Formula; Space group; Theory; Result
LaGaSi; I4₁md, #109; DFT (r2SCAN); "phonon-limited resistivity at 300 K along the most conductive direction (r2SCAN) 58.65 μΩ cm; ρ_max/ρ_min over crystal directions in r2SCAN 1.21; phonon-limited electrical resistivity at 77 K from the Ziman formula 10.35 μΩ cm; temperature coefficient of the phonon-limited resistivity at 300 K in r2SCAN 0.364 % per K; τ_Drude (300 K, r2SCAN) 14.8 fs; plasma energy ħω_p (r2SCAN) 2.30 eV"
Y₂RuIn; P4/mmm, #123; DFT (r2SCAN); phonon-limited resistivity at 300 K along the most conductive direction (r2SCAN) 12.82 μΩ cm
CaCo₂Si₂; I4/mmm, #139; DFT (r2SCAN); "phonon-limited resistivity at 300 K along the most conductive direction (r2SCAN) 8.44 μΩ cm; ρ_max/ρ_min over crystal directions in r2SCAN 1.68; Ziman resistivity ρe-ph at T = 77 K (r²SCAN) 1.06 μΩ cm; temperature coefficient of the phonon-limited resistivity at 300 K in r2SCAN 0.41 % per K; Drude scattering time τ at 300 K 24.9 fs; plasma energy ħω_p (r2SCAN) 4.12 eV"
LiHfSiAs; P4/nmm, #129; DFT (r2SCAN); "phonon-limited resistivity at 300 K along the most conductive direction (r2SCAN) 11.73 μΩ cm; ρ_max/ρ_min over crystal directions in r2SCAN 6.62; Ziman resistivity ρe-ph at T = 77 K (r²SCAN) 1.65 μΩ cm; temperature coefficient of the phonon-limited resistivity at 300 K in r2SCAN 0.40 % per K; τ_Drude (300 K, r2SCAN) 23.0 fs; plasma energy ħω_p (r2SCAN) 3.60 eV"
Heusler LiNi₂Ge; -; DFT (r2SCAN); "phonon-limited resistivity at 300 K along the most conductive direction (r2SCAN) 9.66 μΩ cm; ρ_max/ρ_min over crystal directions in r2SCAN 1; Ziman resistivity ρe-ph at T = 77 K (r²SCAN) 1.63 μΩ cm; phonon-limited temperature coefficient of resistivity α (300 K) 0.36 % per K; τ_Drude (300 K, r2SCAN) 11.9 fs; plasma energy ħω_p (r2SCAN) 6.51 eV"
ThCo2B2; I4/mmm; DFT (r2SCAN); "phonon-limited resistivity at 300 K along the most conductive direction (r2SCAN) 7.27 μΩ cm; ρ_max/ρ_min over crystal directions in r2SCAN 3.01; Ziman resistivity ρe-ph at T = 77 K (r²SCAN) 1.89 μΩ cm; temperature coefficient of the phonon-limited resistivity at 300 K in r2SCAN 0.399 % per K; τ_Drude (300 K, r2SCAN) 20.0 fs; plasma energy ħω_p (r2SCAN) 4.32 eV"
AcPdGe₂Si; I4mm, #107; DFT (r2SCAN); "phonon-limited resistivity at 300 K along the most conductive direction (r2SCAN) 12.04 μΩ cm; ρ_max/ρ_min over crystal directions in r2SCAN 3.28; Ziman resistivity ρe-ph at T = 77 K (r²SCAN) 2.46 μΩ cm; temperature coefficient of the phonon-limited resistivity at 300 K in r2SCAN 0.365 % per K; τ_Drude (300 K, r2SCAN) 12.1 fs; plasma energy ħω_p (r2SCAN) 5.07 eV"
Nb2Be3B; P-6m2; DFT (r2SCAN); "phonon-limited resistivity at 300 K along the most conductive direction (r2SCAN) 12.25 μΩ cm; ρ_max/ρ_min over crystal directions in r2SCAN 1.27; Ziman resistivity ρe-ph at T = 77 K (r²SCAN) 1.18 μΩ cm; phonon-limited temperature coefficient of resistivity α (300 K) 0.45 % per K; τ_Drude (300 K, r2SCAN) 13.9 fs; plasma energy ħω_p (r2SCAN) 4.96 eV"